{"formula": "C7H10O5", "sg": "P1, triclinic", "case": "at a pressure of 3 GPa", "xc": "r²SCAN+D3(BJ)", "longest distance from C to its first shell of neighbours [Å]": 1.493, "change in volume [%]": -14.06}
{"formula": "MnNi2", "sg": "Cmcm", "xc": "MACE-MPA-0 (machine-learned potential)", "remark": "not the ground state; without LO-TO splitting", "top optical phonon [cm⁻¹]": 251}
{"formula": "CuLaSrS3", "sg": "Cmcm, orthorhombic", "xc": "r2SCAN", "longest distance from La to its first shell of neighbours [Å]": 2.887}
{"formula": "Sn2ZnMgP4O16", "sg": "C2/m, monoclinic", "case": "under biaxial strain of +1.5% in the (001) plane", "xc": "PBEsol", "mean electron mass [electron masses]": 0.47}